Calculated properties

CuGa3Se5 (P1)
functional: r2SCAN+rVV10
formation energy: -0.6 eV per atom

Mg<sub>3</sub>ZnO<sub>4</sub> (Cm)
functional: DFT (r2SCAN)
formation energy: -2.6 eV per atom

MoZn (Cmme)
functional: DFT (PBEsol)
formation energy: 0.1 eV per atom

BaMg<sub>3</sub>GaAlGe<sub>2</sub>O<sub>10</sub>Cl<sub>2</sub> (P2<sub>1</sub>)
functional: hybrid DFT (HSE06)
formation energy: -2.4 eV per atom

CsNdTe<sub>2</sub> (P6<sub>3</sub>/mmc)
functional: vdW-DF-cx
formation energy: -1.4 eV per atom

Cd<sub>2</sub>Be<sub>3</sub>Se<sub>4</sub>S (P1)
functional: r2SCAN+rVV10
formation energy: -0.9 eV per atom

BaLaHOF2 (P4/nmm)
functional: r2SCAN+rVV10
formation energy: -3.3 eV per atom

NiV<sub>2</sub>F<sub>12</sub> (P2<sub>1</sub>)
functional: r2SCAN+U+rVV10
formation energy: -2.7 eV per atom

HgBe<sub>2</sub>Te<sub>3</sub> (Cmc2<sub>1</sub>)
functional: r2SCAN+rVV10
formation energy: -0.3 eV per atom

Cu<sub>3</sub>Ga<sub>3</sub>Si<sub>5</sub>P<sub>8</sub>S<sub>4</sub> (P1)
functional: hybrid DFT (HSE06)
formation energy: -0.5 eV per atom

BaFeO<sub>4</sub> (Pnma)
functional: r2SCAN+rVV10
formation energy: -1.9 eV per atom

NbMoN3 (Cmcm)
functional: DFT (r2SCAN)
formation energy: -0.7 eV per atom

Zr<sub>5</sub>Al<sub>3</sub>C (P6<sub>3</sub>/mcm)
functional: DFT (r2SCAN)
formation energy: -0.6 eV per atom

KDySe<sub>2</sub> (R-3m)
functional: hybrid DFT (HSE06)
formation energy: -2.0 eV per atom

Si<sub>16</sub>C<sub>15</sub>N (Cm)
functional: HSEsol
formation energy: -0.3 eV per atom

ScCu<sub>4</sub>Au (F-43m)
functional: DFT (r2SCAN)
formation energy: -0.3 eV per atom